Calculated properties

N-site dangling bond with two Si back-bonds occupied by S instead of N, near the Si₃N₄/Si(001) interface, 4.1 Å from interface 2 on the amorphous Si₃N₄ side / DFT (r2SCAN) (remark: one site in one model; not checked against measurements) / passivation reaction energy (negative if exothermic) exchanging atoms with orthorhombic S8 and N2 molecules (Fermi level at mid-gap of Si): 0.63 eV
zinc-blende InP (F-43m, no. 216), arsenic substituting for indium, total magnetic moment 0 μB for q = +2 and 1 μB for q = +1 / HISS / ΔQ (+2/+1): 1.90 amu^½ Å / max. atomic displacement, +2/+1: 0.11 angstrom
bare Cu(111) slab, C atom (bonded to 2 H, N and C) of intact adsorbed AlH3(NEtMe2), θ = 1.14 nm⁻² / r2SCAN+rVV10 (remark: at best metastable, as a reacted form is lower) / r(C-H): 1.10 angstrom / r(C-N): 1.49 angstrom / bonded C–C distance: 1.52 angstrom / height z (z = 0 at the top heavy atom of the adsorbate-free surface): 3.1 angstrom
reaction Ru(Me-amd)2(CO)2* + O* → Ru(Me-amd)(CO)2* + CH3NC(CH3)(O)NCH3* on Ru(0001), Me-amd: N,N'-dimethylacetamidinate / harmonic transition-state theory on optB88-vdW//rev-vdW-DF2 (remark: the same calculation in rev-vdW-DF2 missed its lab check on barriers; the saddle is only one stage's, and another may be higher; the barrier may be far too high, as the path may not begin at the reactant's lowest pose; DFT didn't follow the whole path) / log10(kf/s⁻¹) at 200 °C, per site at unit coverages: -11.8 / log10(kf/s⁻¹) at 300 °C, per site at unit coverages: -7.5 / log10(kf/s⁻¹) at 400 °C, per site at unit coverages: -4.5
B at an Ru site in a-Ru₈₀P₂₀, unweighted average over sites / RPBE on r2SCAN geometries (remark: the same calculation in r2SCAN missed its lab check; a learned potential made the glass; some hops differ from the host atom's; sites were chosen for an easy hop of the host's atom) / relative activation energy for vacancy hopping vs Ru (barrier difference less binding): 0.08 eV
cubic GaP, arsenic substituting for gallium, total magnetic moment 0 μB for q = 0 and 1 μB for q = -1 / DFT (r2SCAN) (remark: this method missed its lab check) / charge-state transition level (0/−1) referenced to the VBM: 1.83 eV / charge-state transition level (0/−1) under the CBM: 0.01 eV
hydroxylated hexagonal La2O3(0001), with 10.0 OH per nm², reaction O-H* + HfCp(NMe2)3 → O-Hf(C5H5)(NMe2)2* + HNMe2 (first ligand exchange), slab area 1.20 nm² per cell / transition-state theory on rev-vdW-DF2//r2SCAN+rVV10 (remark: r2SCAN+rVV10 missed its lab check on barriers) / log10 k for the surface reaction of the adsorbed reactant (k in s⁻¹, 100 °C): 11.0 / log10 k for the surface reaction of the adsorbed reactant (k in s⁻¹, 200 °C): 11.4 / log10 k for the surface reaction of the adsorbed reactant (k in s⁻¹, 300 °C): 11.8 / log10 k for the surface reaction of the adsorbed reactant (k in s⁻¹, 400 °C): 12.0
hydroxylated bixbyite In2O3(111), with 3.4 bridging OH per nm², reaction O-H* + Sn(iPr)(NMe2)3 → O-Sn(iPr)(NMe2)2* + HNMe2 (first ligand exchange), 1.78 nm² cell / r2SCAN+rVV10 (remark: this method missed its lab check on barriers; the path ends above the lowest product, and the step's own rise may be far lower) / overall activation energy, largest rise from any state to a later one, with desorption included: 0.90 eV
bare Pt(111), C atom (in C2H6Ga; bonded to 3 H and Ga; one of 2 alike) of the adsorbed product of the step GaMe3 → GaMe2* + Me*, coverage 0.94 per nm² / r2SCAN+rVV10 (remark: the program warned about the relaxation's electronic state; the product may have lower forms) / r(C-H): 1.09 angstrom / r(C-Ga): 1.98 angstrom / height z (z = 0 at the top heavy atom of the adsorbate-free surface): 3.2 angstrom
wurtzite GaN (P6₃mc, no. 186), fluorine–phosphorus defect pair (Fᵢ–P_N), charge -1, Cs symmetry, local vibrational mode: the 9th highest of 9, mainly a stretch of Ga-F, in a phonon gap / DFT (r2SCAN) (remark: the structure may be metastable in r2SCAN) / mode kinetic energy fraction on the defect F: 0.25 / higher of the kinetic energy distribution (KED) fractions for the 2 gallium atoms 1.95 Å from the defect's fluorine: 0.05 / mode KE fraction on one Ga at 1.95 Å from defect F (lower of 2 values): 0.04 / mode KE fraction on one Ga (2.12 Å from defect F): 0.04 / angle between the c axis and the displacement of the defect F atom: 58 deg
θ-TaN(0001), with a full layer of NH in the places of the next N, Cl atom (in Cl3Ta; bonded to Ta; accepting an H bond from N; Cl-Ta 2.51 Å) of the adsorbed product of the step N-TaCl4* + H → N-TaCl3* + HCl (earlier: TaCl5 binds at N-H and loses Cl as HCl), θ = 1.12 nm⁻² / RPBE ΔSCF on r2SCAN+rVV10 geometries (remark: not checked against measurements; an idealized termination; the program warned about the relaxation's electronic state; the slab is probably too thin, so it may be 0.4 eV off; the product may have lower forms) / ΔEB(Cl 2p3/2) + Φ(adsorbate-free surface), relative to the average over 5 Cl bonded to Ta in gaseous TaCl₅: -5.63 eV
reaction AlH(CH3)2* → Al(CH3)2* + H* on Al/Sc-terminated Al3Sc(111) precovered with 2.5 (MeCp) per nm², cell cross-section 2.03 nm^2 / rev-vdW-DF2 (remark: this method puts whole depositions too far uphill; the surface itself rearranges; the layer rearranges into a higher form than its reference, and a lower one may exist; may include a further rebuilding of the surface) / reaction energy E_rxn, non-interacting separate adsorbates: -0.14 eV
reaction Al(MeCp)(CH3)2* → Al(MeCp)(CH3)* + CH3* on Al-terminated D023-ZrAl3(110) / r2SCAN+rVV10//rev-vdW-DF2 (remark: the same calculation in rev-vdW-DF2 missed its lab check; no saddle was found on the path; the top lies below the separated reactants or products) / Ea along the proposed path (from the adsorbed reactant): 0.00 eV / Ea,app along the proposed path (gas-phase reactant as reference): -1.68 eV
amorphous In-Ga-Zn-O (In:Ga:Zn = 1:1:4), O atom (bonded to 1 Ga and 3 Zn; 3.09 Å from the defect) at an O vacancy holding two H (charge +2; as one H on metal and a hydroxyl; the missing O was bonded to 1 In, 1 Ga and 2 Zn; nearest metals Ga at 1.9 Å, Zn at 2.0 Å, In at 2.6 Å, Ga at 3.3 Å and Zn at 3.5 Å) / DFT (r2SCAN) (remark: such values missed their lab check; a learned potential made the glass; the structure isn't a minimum in HSE06) / ¹⁷O QCC (C_Q): 3.13 MHz / EFG asymmetry parameter η: 0.59
bare MgO(100), ligand transfer O* + BF3 → O-BF2* + F*, which hands F to a top Mg atom (originally bonded to 5 O), 1.41 nm² cell / ωB97M-V//r2SCAN+rVV10 (remark: not checked against measurements; a lower path may exist; the saddle may be that of another motion) / activation energy from the adsorbed state: 2.27 eV / apparent activation barrier relative to the separated reactants: 0.02 eV / reverse activation barrier, Ea,rev: 0.03 eV
(0001)-oriented wurtzite AlN between short-circuited titanium-terminated TiN(111) electrodes, 8 cation planes thick, rock-salt TiN strained to fit the film, abrupt single-domain model, with 2/3 N added for each outermost cation at its top interface, polarized away from the top interface, planes counted from the interface that the polarization points away from / r2SCAN+rVV10 (remark: not checked against measurements; an electrode reconstructed) / out-of-plane component of the cation–anion relative polar displacement for cation layer 1: 0.59 angstrom / out-of-plane component of the cation–anion relative polar displacement for cation layer 2: 0.57 angstrom / out-of-plane component of the cation–anion relative polar displacement for cation layer 3: 0.58 angstrom / out-of-plane component of the cation–anion relative polar displacement for cation layer 4: 0.58 angstrom / out-of-plane component of the cation–anion relative polar displacement for cation layer 5: 0.58 angstrom / out-of-plane component of the cation–anion relative polar displacement for cation layer 6: 0.58 angstrom
tetragonal SrTiO₃ (I4/mcm, no. 140), mercury substituting for titanium, total magnetic moment 0 μB for q = +2 and 1 μB for q = +1 / DD-r2SCAN + one-dimensional multiphonon theory with HSE06 coupling (remark: one charge is never the lowest (negative U); depends on the cell's size; may include a distortion of the host itself; from an extrapolated curve; other routes probably dominate; such values missed their lab check badly, and real capture can be far faster) / σn(T = 300 K) for direct multiphonon capture of an electron at a defect of charge +2: 3.9e-18 cm²
GaAs (F-43m), As on Ga's site at the perfect screw dislocation, Burgers vector 1/2⟨110⟩, line along ⟨110⟩, core structure: glide set, reconstructed with a double period, one defect per 16.0 Å of line / HSE06 on r2SCAN geometries (remark: not checked against measurements) / charge transition level ε(+1/0) in the bulk, relative to the VBM: 0.86 eV
amorphous In-Ga-O with In:Ga = 2:1, In atom (neighbours O at 2.13, 2.14, 2.17, 2.20, 2.24 and 2.62 Å; nearest metal Ga at 3.01 Å; 4.86 Å from the defect) at an O vacancy holding one H (charge 0; as H on metal; the missing O was bonded to 2 In and 2 Ga; nearest metals Ga at 1.9 Å, Ga at 2.1 Å, In at 2.2 Å, In at 2.6 Å and Ga at 3.4 Å) / HSE06 on r2SCAN geometries (remark: a learned potential made the glass; the structure isn't a minimum in HSE06; it may ionize in a larger cell; this form is never the stable one in HSE06) / s-orbital spin population in the atom's PAW sphere: 0.005 electrons / p contribution to the atom's net spin in its projector augmented-wave (PAW) sphere: 0.002 electrons / on-site d spin population (PAW sphere): 0.001 electrons
MeOH adsorbed on bare 4H-SiC(11-20), not dissociated, surface concentration 0.93E14 cm-2 / r2SCAN+rVV10 (remark: at best metastable, as a reacted form is lower in r2SCAN+rVV10) / shortest interfacial O-Si bond, adsorbate O to substrate Si: 1.81 angstrom / largest O-H bond length change upon adsorption: 0.070 angstrom / largest C-O bond length change upon adsorption: 0.032 angstrom / largest C-H bond length change upon adsorption: -0.009 angstrom
B- and P-doped silica glass with B:P:Si = 3:2:14 (simulated as Si₂₈B₆P₄O₇₅), reaction P-O + CH3OH → P-OCH3 + H-O of one molecule with one P-O bond, attack on P with 4 O ligands, at one bond of length 1.58 Å selected for a low TS, leaving O attached to 1 P and 1 Si at 137° relative to the bond / r2SCAN on r2SCAN+rVV10 geometries (remark: not checked against measurements; the glass is a bond-switching model) / reactant complex energy with respect to the isolated molecule and the empty glass: -0.31 eV
NH₂/H-terminated Si(100)-(2×1) (one of each per dimer, all NH₂ on the same side of the dimer row), Si atom (in H2ISi; bonded to 2 H and I, and to N of the surface) of reacted SiH2I2 (split into H2ISi (on N) and I (with no bond to the surface)), θ = 0.85 nm⁻² / r2SCAN on r2SCAN+rVV10 geometries (remark: other products may be lower) / initial-state Bader charge of Si (no core hole): 2.58 e / Bader charge of Si with the core hole (hole charge included): 1.60 e / Bader electrons gained by the adsorbate upon core-hole creation (overestimates the charge transfer): 0.38
ZrC (Fm-3m, no. 225), nickel diffusing by the vacancy mechanism, occupying the C lattice site, associated with a missing C atom / HSE06 on r2SCAN geometries (remark: not checked against measurements; a hybrid on so coarse a k-mesh is unreliable in a metal; activation energies built on it missed their lab check) / migration energy for three-dimensional diffusion: 2.63 eV
rutile SnO2 (P42/mnm), Ga on Sn's site next to Ga on Sn's site, charge -1, spin 1/2, about Cs symmetry, nucleus: O with 2 Ga at 2.17 Å and 1 Sn at 2.18 Å, with the most spin / hybrid DFT (HSE06) / l = 1 component of the spin population in the atom's PAW sphere: 0.732 electrons
P replacing one Si atom near the interface of the HfO₂/Si(001) stack after H addition, 3.1 Å beneath the top (001) surface of Si in contact with HfO₂, interface 1 / hybrid DFT (HSE06) (remark: one site in one model; shallow levels aren't counted; its depth differs with its charge) / stable charge state throughout the Si band gap: 2 e
OH-terminated amorphous HfO₂ (6.7 OH nm⁻²), N atom (bonded to H and 2 C, and to Hf of the surface) of intact adsorbed HNEtMe, θ = 0.84 nm⁻² / r2SCAN ΔSCF on r2SCAN+rVV10 geometries (remark: not checked against measurements; one small patch, and a learned potential made the glass) / core-level N 1s binding-energy shift (relative to N bonded to H and 2 C in gaseous HNEtMe): -0.14 eV / initial-state part of the N 1s shift (relative to N bonded to H and 2 C in gaseous HNEtMe): 1.39 eV / final-state (screening) part of the N 1s shift (relative to N bonded to H and 2 C in gaseous HNEtMe): -1.53 eV
zinc-blende-phase Al₀.₆₇Sc₀.₃₃N alloyed with P on 4.17% of the anion sublattice, unstressed, disorder represented by a single Al₃₂Sc₁₆P₂N₄₆ quasirandom cell / DFT (r2SCAN) (remark: not checked against measurements) / unit-cell edge length a: 4.580 angstrom
H elimination from adsorbed Si₃H₈ to adsorbed SiH₃SiH₂SiH₂ on Si-terminated PtSi(011) (lattice axes b < a < c) carrying 5.1 F/nm², cell cross-section 1.58 nm^2 / harmonic transition-state theory on optB88-vdW//rev-vdW-DF2 (remark: the same calculation in rev-vdW-DF2 missed its lab check on clean surfaces' barriers; any barrier to entering the layer is left out) / log10(sr) at 300 °C, with sr the reactive sticking coefficient without blocking by the layer: -4.1
Ir(CH₂CHCH₂)(CO)₃ on CH₂CHCH₂/Ir(211) at a precoverage of 2.2 CH₂CHCH₂/nm², cell cross-section 1.82 nm^2 / RPBE//rev-vdW-DF2 (remark: the same calculation in rev-vdW-DF2 missed its lab check on clean surfaces; it may split as it lands; an adsorbed state may be short-lived) / change in adsorption energy relative to the clean surface (positive = weaker binding): 1.00 eV
NbP (I4₁md, no. 109), freestanding 0.67 nm (100) film, thickness: 4 atomic layers, top-side adsorbate: ordered Cl at 2.6 atoms/nm², temperature: 300 K, transport direction: [001] / PBEsol + non-self-consistent spin-orbit coupling on rescaled r2SCAN geometries (remark: not checked against measurements) / width-normalised ballistic conductance for a chemical potential shift of -0.2 eV: 1.00 G₀/nm / width-normalised ballistic conductance for a chemical potential shift of -0.1 eV: 1.68 G₀/nm / width-normalised ballistic conductance for a chemical potential shift of +0.1 eV: 1.93 G₀/nm / width-normalised ballistic conductance for a chemical potential shift of +0.2 eV: 1.69 G₀/nm
HfSiO₄ (I4₁/amd, no. 141), yttrium–lanthanum defect pair (Y_Hf–La_Hf), minimum-energy configuration at every charge state / hybrid DFT (HSE06) (remark: the supercell may bias an open shell's anisotropy; not checked against measurements) / dE_f/dε for biaxial strain in the (001) plane, tension positive, q = 0: -434 meV/% / dE_f/dε for uniaxial stress ∥ [100] (ε > 0 in tension, q = 0, min. over orientations): -208 meV/% / dE_f/dε for uniaxial stress ∥ [100] (ε > 0 in tension, q = 0, max. over orientations): -206 meV/%
gaseous GaCl(NMe2), name: chloro(dimethylamido)gallium / binary-encounter-Bethe (BEB) theory on Hartree-Fock orbitals with an ωB97M-V threshold (remark: not checked against measurements) / electron-impact ionization rate constant (Maxwellian EEDF, Te = 2 eV): 4.9e-16 m³/s / electron-impact ionization rate constant (Maxwellian EEDF, Te = 3 eV): 3.4e-15 m³/s